Calculated properties

Task: estimate the hybrid DFT (HSE06) result for the cesium copper fluoride CsCuF3 (I4/mcm, #140).
Answer: largest unsigned sphere-projected magnetic moment among copper sites 0.79 μ_B

Task: estimate the hybrid DFT (HSE06) result for CsH2BrF8 (C2/m, #12).
Answer: calculated E_g 4.96 eV

Task: estimate the DFT (r2SCAN) result for Ti5Rh3 (Im-3m).
Answer: 3d-projected electron count per Ti site in the occupied bands 2.9, band center ε_3d − E_F of occupied Ti states -1.95 eV, 4d-projected electron count per Rh site in the occupied bands 8.3 and band center ε_4d − E_F of occupied Rh states -3.52 eV

Task: estimate the DFT (r2SCAN) result for intermetallic LaCo2Ni3 (Pmma, #51).
Answer: V/N 14.4 Å³ per atom

Q: What does DFT (r2SCAN) give for tetragonal Cu3AsS4?
A: The modulus of rigidity is 35.7 GPa, the Young's modulus is 93.6 GPa, the Poisson's coefficient ν is 0.31, the volumetric mass density is 4.51 g cm⁻³, the bulk modulus B is 82.1 GPa and the Ranganathan–Ostoja-Starzewski anisotropy index is 0.84.
In the lab, it shows a density of 4.4 g/cm³ (luzonite). In the lab, Cu3AsS4 (phase not stated) shows a shear modulus of 47.5 GPa (298 K, ultrasound) and a Young's modulus of 132 GPa (298 K).

Task: estimate the DFT (r2SCAN) result for RbPr(CO3)2 (C2/c).
Answer: energy separation between the two highest valence bands 0.10 eV

Q: What does hybrid DFT (HSE06) give for the rubidium nickel cobalt chloride RbNiCoCl6 (P312, #149)?
A: The calculated minimum direct band gap is 3.31 eV.

Task: estimate the r2SCAN with spin–orbit coupling result for C8H8N2O2S4Zn (P-1, #2).
Answer: spin splitting of the valence band 0.00 meV, spin-splitting coefficient α_VB 0.00 eV Å, spin-splitting energy ΔE (CB) 0.00 meV and CB spin-splitting coefficient α 0.00 eV Å

Q: What does r2SCAN with spin–orbit coupling give for C6H8MnN10O2 (Aea2, #41)?
A: The MAE/V is 0.011 MJ/m³ and the E_MAE is 0.017 meV per magnetic atom.

Q: What does r2SCAN shifted to the HSE06 gap give for the lanthanum osmium oxide La3OsO7 (Cmcm, #63)?
A: The refractive index in the long-wavelength limit is 2.23, the electronic dielectric constant is 4.97, the 589 nm refractive index is 2.37, the long-wavelength Δn is 0.126, the Δn(589 nm) is 0.263 and the E_onset (direct absorption, α = 1/μm) is 2.57 eV.

Q: What does r2SCAN+rVV10 give for Rb3VTeSe3 (R3m, #160)?
A: The calculated minimum direct band gap is 1.38 eV and the calculated band gap in the presence of spin-orbit coupling is 1.31 eV.

Task: estimate the DFT (r2SCAN) result for intermetallic PdIn (P213, #198).
Answer: modulus of rigidity 36.3 GPa, Young's modulus 99.2 GPa, Poisson's coefficient ν 0.37, volumetric mass density 10.3 g cm⁻³, bulk modulus B 124 GPa and Ranganathan–Ostoja-Starzewski anisotropy index 0.05